Compound; Space group; Functional; Magnetic moment per atom [μB/atom]
orthorhombic K2CoS2; Ibam, #72; r²SCAN+rVV10; 0.0
monoclinic AgBi2PuO8; C2/m, #12; r2SCAN meta-GGA; 0.0
Cs2CuPu3O12; P-1; r²SCAN+U; 0.3
tetragonal La5Ga2Al; I4/mcm, #140; r2SCAN meta-GGA; 0.2
Y2Ru3Ir; R-3m; r2SCAN meta-GGA; 0.0
hexagonal Ti10Sn3Sb3; P-62m, #189; r2SCAN meta-GGA; 0.1
monoclinic FePd8Ga2; C2/m, #12; r2SCAN meta-GGA; 0.4
SrCuPuS3; Cmcm; r2SCAN meta-GGA; 0.8
NaSr2CrF8; P21/c; r²SCAN+U; 0.2
hexagonal CrAu3; P63/mmc, #194; r2SCAN meta-GGA; 0.0
cubic Ce3Au3Bi4; I-43d, #220; r²SCAN+rVV10; 0.0
cubic Cs2OsCl6; Fm-3m, #225; r²SCAN+rVV10; 0.2
NaCrGeSe3; P21/m; r²SCAN+rVV10; 0.5
monoclinic Cs3AmF7; Cm, #8; r2SCAN meta-GGA; 0.5
cubic Gd3ScO; Pm-3m, #221; r2SCAN meta-GGA; 0.0
monoclinic AmB4O8; C2/c, #15; r2SCAN meta-GGA; 0.4
monoclinic Tl2NiPu3O12; C2/m, #12; r2SCAN meta-GGA; 0.3
Zn3Fe9(PO4)8; P-1; r²SCAN+U; 0.1
triclinic Cu4S2Cl5; P-1, #2; r2SCAN meta-GGA; 0.0
cubic Sc6Si2C; Fm-3m, #225; r2SCAN meta-GGA; 0.2
tetragonal Sc2CoIr; P4/mmm, #123; r2SCAN meta-GGA; 0.1
monoclinic Sr5MnN5; C2/m, #12; r2SCAN meta-GGA; 0.0
orthorhombic CaPa2MoO8; Cmmm, #65; r2SCAN meta-GGA; 0.2
rhombohedral Co2Ni3Pt; R-3m, #166; r2SCAN meta-GGA; 1.1
triclinic Rb2NaNpF6; P-1, #2; r2SCAN meta-GGA; 0.4
monoclinic Cs2CeP2S7; C2, #5; r²SCAN+rVV10; 0.1
trigonal NiVAsO6; P-31c, #163; r²SCAN+U; 0.0
Na2Sc3Cl8; Cm; r2SCAN meta-GGA; 0.0
orthorhombic Y12Ni5Al; Immm, #71; r2SCAN meta-GGA; 0.0
Sr2BiIrO6; P21/c; r2SCAN meta-GGA; 0.0
triclinic Li5Cu3Ni2O10; P-1, #2; r²SCAN+U; 0.0
AgNiF3; R-3c; r²SCAN+U; 0.0